DFT results

When CH₃N(CH₃)CH₂C(CH₃)O adsorbed on Al/Cu-terminated θ-CuAl₂(101) is calculated with rev-vdW-DF2, the ΔE_ZPE upon adsorption is 0.07 eV, the net adsorbate charge (Bader partitioning of the electron density) is -1.38 e, the work function change upon adsorption at one adsorbate per 1.41 nm² is -0.93 eV and the highest harmonic wavenumber of the adsorbate is 3040 cm^-1.